Computed values

formula & symmetry & system & functional & remark & result \\
\hline
YTaGa & P4/nmm, #129 & same cell size and shape as ScTaGa & r2SCAN+rVV10 & - & DOS within ~0.2 eV of E$_F$ 0.637 states/eV per atom \\
Ti$_2$AuH$_2$ & I4/mmm, #139 & - & OFR2 & - & DOS within ~0.2 eV of E$_F$ 0.861 states/eV per atom \\
FeNbF$_6$ & Fm-3m, #225 & +1% biaxial strain parallel to (001) & LDA & - & DOS within ~0.2 eV of E$_F$ 0.564 states/eV per atom; spin polarisation of the electronic states near the Fermi level -99.99 %; largest local magnetic moment (spin contribution) 3.533 μ_B; E(ε) − E(0) 2.484 meV atom⁻¹; mean in-plane stress (negative in compression) 2.571 GPa \\
Ti$_2$PdSb$_3$ & P-4m2, #115 & - & LDA & - & DOS within ~0.2 eV of E$_F$ 0.763 states/eV per atom \\
Hf$_5$S & C2/m, #12 & - & GAM & - & DOS within ~0.2 eV of E$_F$ 1.019 states/eV per atom \\
YSc$_2$InN & P4/mmm, #123 & - & HSE12 & - & DOS within ~0.2 eV of E$_F$ 0.376 states/eV per atom; Hill-averaged shear modulus G$_H$ 84.39 GPa; E$_{VRH}$ 200.7 GPa; C$_{11}$ 208.7 GPa; C$_{12}$ 70.18 GPa; C$_{13}$ 46.01 GPa \\
Sc$_2$AgC & R-3m, #166 & - & r²SCAN & - & DOS within ~0.2 eV of E$_F$ 0.851 states/eV per atom; mean Fermi velocity ⟨v$_F$⟩ 2.972 10⁵ m/s; polarization-averaged intraband plasma energy 3.847 eV; in-plane Drude plasma frequency 4.109 eV; ħω_p,c 3.258 eV; ρ$_{0λ}$ averaged over transport directions 11.91 10⁻¹⁶ Ω m² \\
TiAuIn$_2$ & P4/mmm, #123 & - & WC & - & DOS within ~0.2 eV of E$_F$ 0.571 states/eV per atom; mean Fermi velocity ⟨v$_F$⟩ 4.204 10⁵ m/s \\
MgTiGa$_2$ & P4/mmm, #123 & same cell size and shape as MgZrGa$_2$ & r²SCAN & - & DOS within ~0.2 eV of E$_F$ 0.398 states/eV per atom; mean Fermi velocity ⟨v$_F$⟩ 5.219 10⁵ m/s; polarization-averaged intraband plasma energy 4.593 eV; in-plane Drude plasma frequency 4.420 eV; ħω_p,c 4.920 eV; ρ$_{0λ}$ averaged over transport directions 15.71 10⁻¹⁶ Ω m² \\
NbWS$_4$ & C2/m, #12 & - & HSE & - & DOS within ~0.2 eV of E$_F$ 0.417 states/eV per atom \\
RuRhAu$_2$ & I-4m2, #119 & - & r2SCAN+SOC & - & DOS within ~0.2 eV of E$_F$ 1.330 states/eV per atom \\
Cu2HgSnSe3Te & Cm & - & r²SCAN & - & DOS within ~0.2 eV of E$_F$ 0.055 states/eV per atom \\
MgYPdRh & F-43m, #216 & - & r²SCAN & doubtful: the average over energy may be far from the value at the Fermi level itself, and can even change the other way & DOS within ~0.2 eV of E$_F$ 0.458 states/eV per atom \\
NiAs-type SnCu & P63/mmc & - & r²SCAN & - & DOS within ~0.2 eV of E$_F$ 0.298 states/eV per atom; mean Fermi velocity ⟨v$_F$⟩ 11.73 10⁵ m/s; polarization-averaged intraband plasma energy 8.306 eV; in-plane Drude plasma frequency 8.609 eV; ħω_p,c 7.665 eV; ρ$_{0λ}$ averaged over transport directions 9.077 10⁻¹⁶ Ω m² \\
NiPtAl$_2$ & P4/mmm, #123 & - & rVV10 & - & DOS within ~0.2 eV of E$_F$ 0.437 states/eV per atom; mean Fermi velocity ⟨v$_F$⟩ 6.403 10⁵ m/s \\
La$_2$PdAgGe$_2$ & P-6m2, #187 & - & r²SCAN & - & DOS within ~0.2 eV of E$_F$ 0.528 states/eV per atom; polarization-averaged intraband plasma energy 3.028 eV; in-plane Drude plasma frequency 3.641 eV; ħω_p,c 0.996 eV; ρ$_{0λ}$ averaged over transport directions 27.66 10⁻¹⁶ Ω m²; bulk resistivity × MFP, basal plane 19.19 10⁻¹⁶ Ω m² \\
Ga4AlN2As3 & R3m & +0.5% biaxial strain in the (0001) plane & HSE & - & DOS within ~0.2 eV of E$_F$ 0.070 states/eV per atom; E(ε) − E(0) 0.498 meV atom⁻¹; mean in-plane stress (negative in compression) 0.899 GPa \\
W$_2$Ru$_3$Al$_3$ & Amm2, #38 & - & r²SCAN & - & DOS within ~0.2 eV of E$_F$ 0.380 states/eV per atom \\
Zr$_3$VIn$_2$C$_2$ & P3m1, #156 & - & TM & - & DOS within ~0.2 eV of E$_F$ 0.410 states/eV per atom \\
HfZnCuAl & F-43m & - & r2SCAN+SOC & doubtful & DOS within ~0.2 eV of E$_F$ 0.272 states/eV per atom; mean Fermi velocity ⟨v$_F$⟩ 5.479 10⁵ m/s \\
Ti$_3$VC$_2$N$_2$ & P4mm, #99 & - & r²SCAN & - & DOS within ~0.2 eV of E$_F$ 0.355 states/eV per atom \\
YTi$_2$Ga$_4$ & I4/mmm, #139 & - & SCAN & doubtful: the average over energy may be far from the value at the Fermi level itself, and can even change the other way & DOS within ~0.2 eV of E$_F$ 0.749 states/eV per atom \\
Ca$_3$GaO & Pm-3m, #221 & -0.8% biaxial strain parallel to (001) & WC & - & DOS within ~0.2 eV of E$_F$ 0.729 states/eV per atom \\
V$_2$TiSiC$_4$ & P3m1, #156 & [0001] axis strained uniaxially by +2.25% & HSE & - & DOS within ~0.2 eV of E$_F$ 0.301 states/eV per atom; E(ε) − E(0) 4.882 meV atom⁻¹; uniaxial normal stress (compression negative) 6.176 GPa \\
CoNiGeSi & Pmc2$_1$, #26 & same cell size and shape as PdNiGeSi & GGA-PBEsol & - & DOS within ~0.2 eV of E$_F$ 0.413 states/eV per atom \\
TiZrTa$_2$Ge$_2$ & I4mm, #107 & - & r²SCAN & - & DOS within ~0.2 eV of E$_F$ 0.462 states/eV per atom \\
MoP & Cmcm, #63 & same cell size and shape as CrP & r2SCAN+rVV10 & - & DOS within ~0.2 eV of E$_F$ 0.433 states/eV per atom; mean Fermi velocity ⟨v$_F$⟩ 6.307 10⁵ m/s \\
V$_3$SnN & Pm-3m, #221 & - & vdW-DF3-opt2 & - & DOS within ~0.2 eV of E$_F$ 1.106 states/eV per atom \\
YPtP & P-6m2, #187 & - & WC+SOC & - & DOS within ~0.2 eV of E$_F$ 0.393 states/eV per atom; mean Fermi velocity ⟨v$_F$⟩ 5.280 10⁵ m/s \\
Mo4WRu3 & I4/mmm & on the lattice of Ta4WRu3 & LDA+SOC & - & DOS within ~0.2 eV of E$_F$ 1.407 states/eV per atom \\
HfTiCoNi & Amm2, #38 & - & r²SCAN & - & DOS within ~0.2 eV of E$_F$ 0.802 states/eV per atom; mean Fermi velocity ⟨v$_F$⟩ 2.626 10⁵ m/s \\
TiMo$_2$Se$_6$ & P3m1, #156 & - & LDA & - & DOS within ~0.2 eV of E$_F$ 0.178 states/eV per atom \\